DFT results

Calculations on rhombohedral Co6Pt12Cu (R-3, #148) with r2SCAN meta-GGA yield a number of 3d electrons per cobalt atom in filled states of 7.6, a cobalt 3d band centre (filled states only, Fermi level at zero) of -2.77 eV, a number of 5d electrons per platinum atom in filled states of 9.0, a platinum 5d band centre (filled states only, Fermi level at zero) of -3.62 eV, a number of 3d electrons per copper atom in filled states of 9.7 and a copper 3d band centre (filled states only, Fermi level at zero) of -2.52 eV.

With r²SCAN+U, we obtain for MgCo2V2O8 (Pm) a hole effective mass at 5° from [101] of 2.3 m₀, a hole effective mass at 5° from [10−1] of 20 m₀ and a hole mass along the b-axis of 31 m₀.

With r2SCAN meta-GGA, we obtain for MgCu6In (Amm2) an ε_1 at 633 nm of -17 and an imaginary part of the dielectric function at 633 nm of 5.5.

With HSE06 hybrid DFT, we obtain for orthorhombic Ba2LaCu4O8 (Cmmm, #65) a calculated VBM–CBM gap of 0.00 eV.